DFT results

LAK ΔSCF on r2SCAN geometries gives an O atom (neighbours Zn at 1.93 Å (which has 2 O), Zn at 2.05 Å (4 O), In at 2.14 Å (5 O), In at 2.15 Å (5 O); 3.14 Å from the defect) at an O vacancy (charge 0; the missing O was bonded to 1 In and 3 Zn; nearest metals Zn at 1.5 Å, Zn at 1.7 Å, Zn at 1.8 Å, In at 2.3 Å and Zn at 3.3 Å) in a-In–Ga–Zn–O with cation ratio In:Ga:Zn = 1:1:4 (remark: not checked against measurements; a learned potential made the glass) a core-level O 1s binding-energy shift (relative to its element's mean in the defect-free film) of 0.03 eV.
r2SCAN ΔSCF gives an O atom (of a hydroxyl; neighbours In at 2.07 Å (which has 5 O), Zn at 2.15 Å (4 O); H at 0.976 Å; 0.98 Å from the defect) at an O vacancy holding two H (charge +2; as one H on metal and a hydroxyl; the missing O was bonded to 2 In and 2 Zn; nearest metals Zn at 1.9 Å, In at 2.2 Å, In at 2.2 Å, Zn at 2.6 Å and Zn at 3.5 Å) in a-In–Ga–Zn–O with cation ratio In:Ga:Zn = 2:1:1 (remark: a learned potential made the glass; without the cell's charged background, about 0.2 eV higher per unit of positive charge) a core-level O 1s binding-energy shift (relative to its element's mean in the defect-free film) of 1.20 eV.
HSE06 ΔSCF on r2SCAN geometries predicts that an O atom (neighbours Zn at 1.91 Å (which has 4 O), Zn at 2.00 Å (4 O), In at 2.11 Å (6 O); 2.09 Å from the defect) at an O vacancy holding one H (charge +1; as H on metal; the missing O was bonded to 1 In and 3 Zn; nearest metals Zn at 1.7 Å, In at 2.2 Å, Zn at 2.4 Å, Zn at 2.5 Å and In at 3.3 Å) in amorphous In-Zn oxide (In:Zn = 1:1) (remark: not checked against measurements; a learned potential made the glass; without the cell's charged background, about 0.2 eV higher per unit of positive charge) has a core-level O 1s binding-energy shift (relative to its element's mean in the defect-free film) of -0.46 eV.
LAK ΔSCF on r2SCAN geometries gives an O atom (neighbours Zn at 1.92 Å (which has 4 O), In at 2.15 Å (5 O), In at 2.25 Å (6 O), In at 2.33 Å (6 O)) in amorphous In-Ga-Zn oxide (In:Ga:Zn = 5:1:6) (defect-free, quenched sample 4) (remark: not checked against measurements; a learned potential made the glass) a core-level O 1s binding-energy shift (relative to its element's mean in the defect-free film) of 0.13 eV.
HSE06 ΔSCF on r2SCAN+rVV10 geometries gives an O atom (in Cl2HMoO2; bonded to Mo, and to Si and Ge of the surface) of reacted MoO2Cl2 (split into Cl2MoO (on Ge and H) and O (on Ge and Si)) on Si0.5Ge0.5(100), with OH on each dimer's Si and H on its Ge, on alternate sides of the row (coverage 0.82 per nm²) (remark: not checked against measurements; one random arrangement of the alloy; other products may be lower) a core-level O 1s binding-energy shift (relative to O bonded to Mo in gaseous MoO2Cl2) of -2.75 eV.
HSE06 ΔSCF on r2SCAN geometries gives an O atom (neighbours Ga at 1.84 Å (which has 4 O), Ga at 1.87 Å (5 O), Zn at 2.02 Å (4 O)) in a-In–Ga–Zn–O with cation ratio In:Ga:Zn = 1:1:2 (defect-free, quenched sample 4) (remark: not checked against measurements; a learned potential made the glass) a core-level O 1s binding-energy shift (relative to its element's mean in the defect-free film) of 0.01 eV.
HSE06 ΔSCF on r2SCAN geometries gives an O atom (neighbours Ga at 1.86 Å (which has 5 O), Ga at 1.91 Å (5 O), In at 2.15 Å (5 O)) in amorphous In-Ga-Zn oxide (In:Ga:Zn = 2:1:2) (defect-free, quenched sample 1) (remark: not checked against measurements; a learned potential made the glass) a core-level O 1s binding-energy shift (relative to its element's mean in the defect-free film) of -0.32 eV.
LAK ΔSCF on r2SCAN geometries gives an O atom (neighbours Ga at 1.82 Å (which has 4 O), Ga at 1.85 Å (4 O), Ga at 1.95 Å (5 O)) in gallium zinc oxide (amorphous, 5 Ga per 1 Zn) (defect-free, quenched sample 1) (remark: not checked against measurements; a learned potential made the glass) a core-level O 1s binding-energy shift (relative to its element's mean in the defect-free film) of 0.69 eV.